According to r²SCAN+rVV10, the reaction O-H* + O-SiH3* → (O)2SiH2* + H2 (later ligand exchange; following O-H* + SiH3(NiPr2) → O-SiH3* + HNiPr2; the grafted Si is bonded to one O of the surface) on (OH + H)/Si(100)-(2×1) at one pair per dimer with all OH along the same edge of the row (simulation box cross-sectional area: 1.18 nm2) has a H-H distance at the transition state (a bond that the reaction forms) of 1.15 Å, a Si-O distance at the transition state (a bond that the reaction forms) of 1.87 Å, a O-H distance at the transition state (a bond that the reaction breaks) of 1.13 Å, a Si-H distance at the transition state (a bond that the reaction breaks) of 1.70 Å and a lower bound on the transition state's imaginary frequency of 1187 cm-1.
According to PBEsol on r²SCAN+rVV10 geometries, a free-standing (100) film of 6 cation layers cut from polar orthorhombic (Pca21) Hf0.5Zr0.5O2 (polar axis c, Hf and Zr in alternate planes, 1×2 cell, bare, doped with 1 Mg for Hf and 1 O vacancy per 51 Å² cell, dopants in the middle layers) (remark: not checked against measurements; the doped film is only metastable; includes a rearrangement of a face) has a solution energy (taking up rock-salt MgO and giving off monoclinic HfO2) of 1.299 eV per Mg.
At the rev-vdW-DF2 level, solid Fe(C5H6ClO2)3 (C5H6ClO2 has SMILES CC(=O)C(Cl)=C(C)[O-]) (molecular solid, C2/c, 2 f.u. per primitive cell) shows a mean Fe-O bond length of 2.019 Å, a shortest intermolecular Cl-H contact of 2.68 Å, a shortest intermolecular H-H contact of 2.25 Å, a shortest intermolecular C-H contact of 2.83 Å and a shortest intermolecular Fe-Cl contact of 4.11 Å.
At the HSE06-D3(BJ)//r²SCAN+rVV10 level, the etch step (*Ge)2(*GeH)GeH + Br(g) → (*Ge)2(*GeH)Ge• + HBr(g) (Br• taking H) on Ge(100)-(2×1), with one H on each dimer atom (1.28 nm² cell) (remark: its k-points omit Γ, so the gap may be too wide) shows a calculated gap of the thin slab with its surface states (before the step) of 1.74 eV, a highest occupied level of the slab (before the step, relative to vacuum) of -5.11 eV and a lowest unoccupied level of the slab (before the step, relative to vacuum) of -3.36 eV.
According to BEEF-vdW on rescaled rev-vdW-DF2 geometries, a single palladium solute atom on a substitutional site 1.2 Å below the (110) surface of rhodium (remark: the same calculation in rev-vdW-DF2 missed its lab check on pure metals) has a substitution energy (Pd taken from solid Pd, Rh returned to solid Rh) of 0.21 eV and a segregation energy (from the like site 5.2 Å deep, negative if this site is favored) of -0.09 eV.
At the r²SCAN+rVV10//rev-vdW-DF2 level, the elementary step *SiFI → *SiI + *F on tetragonal-phase MoSi2(110) with mixed Mo/Si termination (remark: the same calculation in rev-vdW-DF2 missed its lab check; only an estimate, as no saddle converged) shows an activation barrier from the adsorbed reactant of 1.20 eV.
According to harmonic transition-state theory on rev-vdW-DF2, the reaction WO2Cl2* → WO2Cl* + Cl* on Si-terminated tetragonal WSi2(112) precovered with 7.2 H per nm² (1.24 nm² cell) (remark: this method missed its lab check on clean surfaces' barriers; the layer rearranges into a higher form than its reference, and a lower one may exist; the saddle has no imaginary mode on a rigid slab; may be too fast, as any rise to the separated fragments isn't counted) has a log10 of the forward rate constant in s⁻¹ (200 °C) of 4.9, a log10 of the forward rate constant in s⁻¹ (300 °C) of 6.3 and a log10 of the forward rate constant in s⁻¹ (400 °C) of 7.3.
At the HSE06 level, a vacant Ge site near the interface between a pseudomorphic Si0.5Ge0.5 layer and its Si(001) substrate (depth 7.7 Å into Si0.5Ge0.5 measured from interface 1, site with 3 Ge and 1 Si bonding partners, Fermi energy at the Si0.5Ge0.5 VBM, μ_Ge referenced to Ge) (remark: one site in one model; a nearby site is lower; a lower state of another sort isn't counted; not checked against measurements) shows a formation energy (charge 0) of 2.95 eV and a formation energy (charge -1) of 3.24 eV.
According to r²SCAN ΔSCF on r²SCAN+rVV10 geometries, a Si atom (in C2H7Si; bonded to H and 2 C, and to N of the surface) of reacted SiHMe3 (split into C2H7Si (on N and Si) and CH3 (on Si)) on beta-Si3N4 (0001) (clean surface) (coverage 0.67 × 10¹⁴ cm⁻²) (remark: its lab check passed, but had no case like this; the surface is metastable, as it has a lower form; other products may be lower) has a core-level Si 2p3/2 binding energy (from the vacuum level of the adsorbate-free surface, calibrated to one measured line) of 107.28 eV, a core-level Si 2p3/2 binding-energy shift (relative to the substrate's own line) of 0.47 eV, an initial-state part of the Si 2p3/2 shift (relative to the substrate's own line) of 0.42 eV and a final-state (screening) part of the Si 2p3/2 shift (relative to the substrate's own line) of 0.05 eV.
At the r²SCAN+rVV10 with HSE06 band edges level, Mg-site Fe in Cd1 Mg3 Te4 (P-43m) (alloy with an ordered atomic arrangement) (remark: such peaks were too low in GaN; this method missed its lab check on levels) shows an emission peak if radiative (electron capture at charge +1) of 1.71 eV.
According to PBEsol, the band of the Si-O stretch of O bonded to Hf and Si (mixed with the bend of OH bonded to Hf and Si; one mode per cell) at the reacting site after the step O-HfCl2(OH)* + H2O → O-HfCl(OH)2* + HCl (earlier: HfCl4 binds at O-H and loses Cl as HCl, then H2O replaces the grafted group's Cl with OH, releasing HCl) on α-cristobalite SiO2(101) with 4.9 single silanols per nm² (1.6 nm² cell) (remark: the product may have lower forms) has a mean length of the stretching bonds of 1.625 Å.
At the rev-vdW-DF2 level, an ordered monolayer of the sulfonic acid C12H26O3S (R-SO3H → RSO3* + ½ H2, R = dodecyl) on bare RuAl(110) surface (3.19 × 10¹⁴ molecules/cm², 2 per cell) (remark: r2SCAN+rVV10's magnetism here may be an artefact) shows a number of gauche bonds in the tails of 0 per cell, a mean number of bonds to the surface of 2.5 per molecule, a mean bond length from the molecule's O to the surface's Ru of 2.21 Å and a bond length from the molecule's O to the surface's Al of 1.97 Å.
According to PBEsol on HSE06 geometries, an oxygen divacancy in β-gallium oxide (C2/m) (charge +1, spin 1/2, on the O site with 3 Ga at a mean 1.91 Å and the O site with 3 Ga at a mean 1.87 Å, about C1 symmetry, nucleus: Ga with 5 O at 1.90 to 2.03 Å, 3.57 Å from the atom with the most spin) (remark: this charge is never the stable one; the isotropic part lacks core polarization) has an isotropic ⁶⁹Ga hyperfine coupling a of 245 MHz and an axial ⁶⁹Ga hyperfine coupling b (A∥ = a + 2b) of 11.3 MHz.
At the HSE06 on r²SCAN geometries level, interstitial Li at the core of the pure-edge Lomer dislocation with P core atoms in gallium phosphide (F-43m) (Burgers vector 1/2⟨110⟩, line along ⟨110⟩, glide plane (001), core structure: 5/7 ring, one defect per 15.4 Å of line) (remark: not checked against measurements; the crystal between the cell's cores is strongly sheared) shows a most stable charge state (at the core, Fermi level at mid-gap) of -1 e and a most stable charge state (in the bulk, Fermi level at mid-gap) of 1 e.
According to rev-vdW-DF2, a single Ag adatom on graphene under 3% of biaxial tension (remark: the same calculation in r2SCAN+rVV10 missed its lab check on barriers) has a hopping diffusion barrier in the easiest direction of 0.002 eV.
At the ωB97M-V//ωB97X-D3(BJ) level, gas-phase Zr(N(CH3)2)4 + CH3OH → Zr(N(CH3)2)3(CH3O) + HN(CH3)2 (remark: this method missed its lab check on transition metals' reaction enthalpies) shows a reaction enthalpy at 298 K of -72.3 kJ/mol, a Gibbs energy of reaction at 100 °C and 1 bar of -78.2 kJ/mol, a Gibbs energy of reaction at 200 °C and 1 bar of -79.4 kJ/mol, a Gibbs energy of reaction at 300 °C and 1 bar of -80.6 kJ/mol and a Gibbs energy of reaction at 400 °C and 1 bar of -81.7 kJ/mol.